Simulation summary

formula; case; method; remark; result
Sn-O bond breaking by HCl(aq) in SnO2 modeled as a Sn(OH)2F-OSn(OH)3 cluster; 3 further explicit waters, etchant at 1 mol/L, its parts already together, a path on which the metal first binds the new group; ωB97M-V/SMD//B3LYP-D4; "this method missed its lab check; includes the metal's uptake of water; the metal may hold too few waters; forms with a further bridge, which can be much lower, were left out"; "E_elec(RC) rel. to isolated reactants -185.1 kJ mol⁻¹; electronic energy of the Sn–Cl bond-forming first transition state with respect to the separated reactants -172.1 kJ mol⁻¹; INT electronic energy vs. separated reactants (non-water ligand added to metal, target bond unbroken) -228.0 kJ mol⁻¹; second-step (Sn–O bond scission) transition-state electronic energy relative to the reactants at infinite separation -178.0 kJ mol⁻¹; electronic energy of the post-reaction complex with respect to the separated reactants -195.6 kJ mol⁻¹"
Ge–Si bond oxidation by aqueous H2O2/HCl in the Ge(SiH3)2(OH)-SiH3 cluster model of SiGe; 3 further explicit waters, etchant at 1 mol/L, its parts already together, multistep oxidation; ωB97M-V/SMD//B3LYP-D4; this method missed its lab check; "E_elec(RC) rel. to isolated reactants -47.6 kJ mol⁻¹; electronic energy ΔE of transition state 1 (hydrogen transfer and Si–O bond formation) referenced to the free reactants 10.2 kJ mol⁻¹; electronic energy of the first intermediate relative to the separated reactants (with the bond whole) 2.3 kJ/mol; second-step (Ge–Si bond scission) transition-state electronic energy relative to the reactants at infinite separation 25.2 kJ mol⁻¹; electronic energy of the second intermediate relative to the separated reactants (with the bond broken and nothing in its place) -16.3 kJ/mol; electronic energy of the third transition state relative to the separated reactants (Ge-O forms, O-O breaks and 2 H transfers) 24.2 kJ/mol"
aqueous-phase attack of the H2F3⁻ ion that cleaves the Si–N bond of Si(NHSiH3)(NH2)2-NH2 (a cluster representing silicon nitride); 3 further explicit waters, etchant at 1 mol/L, associative path; ωB97M-V/SMD//B3LYP-D4; this method missed its lab check; "E_elec(RC) rel. to isolated reactants -74.6 kJ mol⁻¹; electronic energy of the Si–F bond-forming first transition state with respect to the separated reactants -62.7 kJ mol⁻¹; E_el(INT1, adduct) − E_el(separated reactants) -129.9 kJ mol⁻¹; electronic energy of the second intermediate (adduct) relative to the isolated reactants -133.2 kJ mol⁻¹; electronic energy of TS2 (Si-N bond cleavage and H transfer) relative to the separated reactants -87.7 kJ mol⁻¹; electronic energy of the post-reaction complex with respect to the separated reactants -184.9 kJ mol⁻¹"
the aqueous cleavage of the Si-Si bond of SiH2(SiH3)-SiH3 (a cluster model of silicon) by water; 4 further explicit waters, in pure water, direct path with no adduct; ωB97M-V/SMD//B3LYP-D4; this method missed its lab check; "E_elec(RC) rel. to isolated reactants -21.5 kJ mol⁻¹; electronic energy of the transition state relative to the separated reactants (Si-O forms, Si-Si breaks and 4 H transfers) 84.7 kJ/mol; electronic energy of the post-reaction complex with respect to the separated reactants -82.9 kJ mol⁻¹"
Si etch reaction in which OH⁻(aq) accompanied by N(CH3)4⁺(aq) cleaves the Si-Si bond of the model cluster SiH2F-SiH3; 3 further explicit waters, etchant at 1 mol/L, its parts already together, associative path; ωB97M-V/SMD//B3LYP-D4; this method missed its lab check; "E_elec(RC) rel. to isolated reactants -18.5 kJ mol⁻¹; electronic energy of the intermediate (IM, adduct) relative to the separated-reactant asymptote -92.4 kJ mol⁻¹; second-TS electronic energy referenced to the separated reactants, Si-Si breaks and H transfer -57.1 kJ mol⁻¹; electronic energy of the post-reaction complex with respect to the separated reactants -183.7 kJ mol⁻¹"
OH⁻-mediated In–N bond scission in the InN model cluster InCl2(H2O)-NHIn(OH)2(H2O) in water; 3 further explicit waters, etchant at 1 mol/L, hydrolysis; ωB97M-V/SMD//B3LYP-D4; "this method missed its lab check; includes the metal's uptake of water; the metal may hold too few waters; forms with a further bridge, which can be much lower, were left out"; "E_elec(RC) rel. to isolated reactants -147.1 kJ mol⁻¹; transition-state electronic energy for In–N bond cleavage relative to separated reactants -89.8 kJ mol⁻¹; electronic energy of the post-reaction complex with respect to the separated reactants -148.8 kJ mol⁻¹"
the aqueous oxidation of the Si-H bond of Si(OSiH3)2(SiH3)-H (a cluster model of silicon's native oxide) by peracetic acid with HF; 3 further explicit waters, etchant at 1 mol/L, its parts already together, multistep oxidation; ωB97M-V/SMD//B3LYP-D4; this method missed its lab check; "E_elec(RC) rel. to isolated reactants -30.2 kJ mol⁻¹; electronic energy ΔE of transition state 1 (hydrogen transfer and Si–O bond formation) referenced to the free reactants 6.4 kJ mol⁻¹; electronic energy of the intermediate (IM, adduct) relative to the separated-reactant asymptote -0.1 kJ mol⁻¹; electronic energy of the second transition state relative to the separated reactants (H-O forms, Si-H breaks, O-O breaks and 2 H transfers) 39.5 kJ/mol; electronic energy of the post-reaction complex with respect to the separated reactants -507.1 kJ mol⁻¹"
aqueous cleavage of the Si-B bond of SiH2(OH)-BH3⁻ (a cluster model of boron-doped silicon) by HF2⁻ with NH4⁺; 3 further explicit waters, etchant at 1 mol/L, its parts already together, direct path with no adduct; ωB97M-V/SMD//B3LYP-D4; this method missed its lab check; "E_elec(RC) rel. to isolated reactants -36.3 kJ mol⁻¹; TS1 (H transfer) ΔE_el vs. infinitely separated reactants 38.4 kJ mol⁻¹; electronic energy of the intermediate relative to separated reactants, bond intact -26.3 kJ mol⁻¹; electronic energy of the post-reaction complex with respect to the separated reactants -164.9 kJ mol⁻¹"
aqueous cleavage of the Si-O bond of Si(OH)2-O in the ring Si(OH)2O(SiH2O)3 (a cluster model of SiO2) by two HF; 3 further explicit waters, etchant at 1 mol/L, its parts already together, associative path; ωB97M-V/SMD//B3LYP-D4; this method missed its lab check; "E_elec(RC) rel. to isolated reactants -41.0 kJ mol⁻¹; electronic energy of the Si–F bond-forming first transition state with respect to the separated reactants -23.3 kJ mol⁻¹; E_el(INT1, adduct) − E_el(separated reactants) -28.7 kJ mol⁻¹; electronic energy of the second transition state (hydrogen transfer) with respect to the isolated reactants -37.4 kJ mol⁻¹; electronic energy of the second intermediate (adduct) relative to the isolated reactants -54.9 kJ mol⁻¹; third-transition-state electronic energy relative to separated reactants, Si-O scission with 4 H transfers -3.6 kJ mol⁻¹"
Ge-H bond breaking of Ge(GeH3)3-H, modeling germanium, by water with the help of NH3 in aqueous medium; 3 further explicit waters, etchant at 1 mol/L, direct path with no adduct; ωB97M-V/SMD//B3LYP-D4; this method missed its lab check; "E_elec(RC) rel. to isolated reactants -33.2 kJ mol⁻¹; electronic energy of the transition state relative to the separated reactants (Ge-O forms, Ge-H breaks and H transfer) 104.7 kJ/mol; electronic energy of the post-reaction complex with respect to the separated reactants -4.5 kJ mol⁻¹"
Si-Si bond of the silicon native-oxide cluster model SiH(OSiH3)(SiH3)-SiH3 undergoing oxidation by H2O2 plus HF in aqueous solution; 3 further explicit waters, etchant at 1 mol/L, its parts already together, multistep oxidation; ωB97M-V/SMD//B3LYP-D4; this method missed its lab check; "E_elec(RC) rel. to isolated reactants -24.0 kJ mol⁻¹; electronic energy of the first transition structure (Si–O formation accompanied by 2 H transfers) measured from the reactants at infinite separation 22.1 kJ mol⁻¹; electronic energy of the intermediate (IM, adduct) relative to the separated-reactant asymptote 17.9 kJ mol⁻¹; electronic energy of the second transition state relative to the separated reactants (Si-O forms, Si-Si breaks, O-O breaks and 2 H transfers) 58.8 kJ/mol; electronic energy of the post-reaction complex with respect to the separated reactants -560.8 kJ mol⁻¹"
OH⁻-mediated Cd–Se bond scission in the CdSe model cluster Cd(OH)(H2O)2-SeH in water; 3 further explicit waters, etchant at 1 mol/L, hydrolysis; ωB97M-V/SMD//B3LYP-D4; "this method missed its lab check; includes the metal's uptake of water; the metal may hold too few waters"; "E_elec(RC) rel. to isolated reactants -112.5 kJ mol⁻¹; transition-state electronic energy for Cd–Se bond cleavage relative to separated reactants -48.1 kJ mol⁻¹; electronic energy of the post-reaction complex with respect to the separated reactants -54.6 kJ mol⁻¹"
GeH2(GeH3)-GeH3 + HF reaction in water (Ge-Ge cleavage, Ge cluster model); 2 further explicit waters, etchant at 1 mol/L, direct path with no adduct; ωB97M-V/SMD//B3LYP-D4; this method missed its lab check; "E_elec(RC) rel. to isolated reactants -20.5 kJ mol⁻¹; electronic energy of the transition state relative to the separated reactants (Ge-F forms, Ge-Ge breaks and 3 H transfers) 124.7 kJ/mol; electronic energy of the post-reaction complex with respect to the separated reactants -13.9 kJ mol⁻¹"
the aqueous cleavage of the B-N bond of B(NH2)2-NHB(NH2)2 (a cluster model of boron nitride) by H3PO4; 3 further explicit waters, etchant at 1 mol/L, associative path; ωB97M-V/SMD//B3LYP-D4; this method missed its lab check; "E_elec(RC) rel. to isolated reactants -75.8 kJ mol⁻¹; electronic energy ΔE of transition state 1 (hydrogen transfer and B–O bond formation) referenced to the free reactants -57.6 kJ mol⁻¹; E_el(INT1, adduct) − E_el(separated reactants) -147.5 kJ mol⁻¹; electronic energy of the second transition state (hydrogen transfer) with respect to the isolated reactants -114.4 kJ mol⁻¹; electronic energy of the second intermediate (adduct) relative to the isolated reactants -131.5 kJ mol⁻¹; electronic energy of the hydrogen-transfer transition state (TS3) referenced to the infinitely separated reactants -110.3 kJ mol⁻¹"
cleavage of the Ge-H bond of Ge(SiH3)3-H (a cluster model of SiGe) by OH⁻ with N(CH3)4⁺ in aqueous solution; 3 further explicit waters, etchant at 1 mol/L, its parts already together, direct path with no adduct; ωB97M-V/SMD//B3LYP-D4; this method missed its lab check; "E_elec(RC) rel. to isolated reactants -30.8 kJ mol⁻¹; electronic energy of the intermediate (bond cleaved, new group on the center) relative to the separated reactants 60.4 kJ mol⁻¹; electronic energy of the second transition state (hydrogen transfer) with respect to the isolated reactants 63.6 kJ mol⁻¹; electronic energy of the post-reaction complex with respect to the separated reactants -9.1 kJ mol⁻¹"
the aqueous oxidation of the Si-H bond of Si(GeH3)3-H (a cluster model of SiGe) by H2O2 with HCl; 3 further explicit waters, etchant at 1 mol/L, its parts already together, one-step oxidation; ωB97M-V/SMD//B3LYP-D4; this method missed its lab check; "E_elec(RC) rel. to isolated reactants -24.4 kJ mol⁻¹; electronic energy of the post-reaction complex with respect to the separated reactants -453.9 kJ mol⁻¹"
the aqueous oxidation of the Ge-Ge bond of GeH3-GeH3 (a cluster model of germanium) by peracetic acid with HF; 3 further explicit waters, etchant at 1 mol/L, its parts already together, one-step oxidation; ωB97M-V/SMD//B3LYP-D4; this method missed its lab check; "E_elec(RC) rel. to isolated reactants -21.9 kJ mol⁻¹; electronic energy of the post-reaction complex with respect to the separated reactants -392.6 kJ mol⁻¹"
the aqueous cleavage of the Si-Si bond of SiH2(NH2)-SiH3 (a cluster model of silicon-rich nitride) by OH⁻; 3 further explicit waters, etchant at 1 mol/L, associative path; ωB97M-V/SMD//B3LYP-D4; this method missed its lab check; "E_elec(RC) rel. to isolated reactants -28.3 kJ mol⁻¹; electronic energy ΔE of transition state 1 (hydrogen transfer and Si–O bond formation) referenced to the free reactants -14.2 kJ mol⁻¹; E_el(INT1, adduct) − E_el(separated reactants) -56.4 kJ mol⁻¹; E_el(TS2, Si–Si breaking) − E_el(separated reactants) -42.9 kJ mol⁻¹; ΔE_elec of INT2 (bond broken, new group on the center) vs. separated reactants -68.7 kJ mol⁻¹; electronic energy of the hydrogen-transfer transition state (TS3) referenced to the infinitely separated reactants -53.0 kJ mol⁻¹"
aqueous Si-Si hydrolysis in SiGe modeled as the SiF3-Si(GeH3)3 cluster; 3 further explicit waters, in pure water, associative path; ωB97M-V/SMD//B3LYP-D4; this method missed its lab check; "E_elec(RC) rel. to isolated reactants -29.2 kJ mol⁻¹; electronic energy ΔE of transition state 1 (hydrogen transfer and Si–O bond formation) referenced to the free reactants 4.9 kJ mol⁻¹; E_el(INT1, adduct) − E_el(separated reactants) -42.9 kJ mol⁻¹; E_el(TS2, Si–Si breaking) − E_el(separated reactants) 25.1 kJ mol⁻¹; ΔE_elec of INT2 (bond broken, new group on the center) vs. separated reactants 17.0 kJ mol⁻¹; relative electronic energy of TS3 (transfer of 2 H, separated reactants = 0) 18.0 kJ mol⁻¹"
Ti-O bond scission by aqueous OH⁻ in TiF3-OSi(OH)3 (a model cluster for Ti silicate); 3 further explicit waters, etchant at 1 mol/L, hydrolysis; ωB97M-V/SMD//B3LYP-D4; "this method missed its lab check; includes the metal's uptake of water; the metal may hold too few waters; forms with a further bridge, which can be much lower, were left out"; "E_elec(RC) rel. to isolated reactants -191.6 kJ mol⁻¹; transition-state electronic energy for Ti–O bond cleavage relative to separated reactants -172.4 kJ mol⁻¹; electronic energy of the post-reaction complex with respect to the separated reactants -180.1 kJ mol⁻¹"
aqueous cleavage of the Si-H bond of Si(OH)-H on an edge of a ten-atom cage cut from silicon and capped with H, as on a (100) face (a cluster model of silicon) by OH⁻ with N(CH3)4⁺; 3 further explicit waters, etchant at 1 mol/L, its parts already together, associative path; ωB97M-V/SMD//B3LYP-D4; this method missed its lab check; "E_elec(RC) rel. to isolated reactants -101.8 kJ mol⁻¹; electronic energy of the Si–O bond-forming first transition state with respect to the separated reactants -45.8 kJ mol⁻¹; electronic energy of the intermediate (IM, adduct) relative to the separated-reactant asymptote -84.8 kJ mol⁻¹; TS2 electronic energy referenced to the free reactants (Si-H bond-breaking and H-transfer step) -35.2 kJ mol⁻¹; electronic energy of the post-reaction complex with respect to the separated reactants -142.7 kJ mol⁻¹"